First-principles data

crystal; system; functional; remark; result
S-site-doped 2H-MoS2 (P63/mmc) with an atomic ratio Se/(S + Se) of 2.08% (7.7×10²⁰ cm⁻³); bulk layered crystal, periodic array of neutral dopants, at the undoped r2SCAN+rVV10 lattice, no spin-orbit coupling; LAK on r2SCAN+rVV10 geometries; not checked against measurements; impurity scattering potential for electrons (rms matrix element times cell volume) at q = 1.32 Å⁻¹ and 0.00 eV from the conduction band edge 21 eV Å³
initially bare Ge(100), with buckled dimers (p(2×2)), then modified (added HBr: 0.8 per nm²); recoil ejection of Br from the surface, kick along the outward normal to the Br atom, which has 1 Br-Ge bond to the surface and is outermost, 1.28 nm² cell at 0 K; r2SCAN meta-GGA; this method missed its lab check on differences between elements' cohesive energies; energy cost of removing a neutral bromine atom with all atomic positions fixed 3.32 eV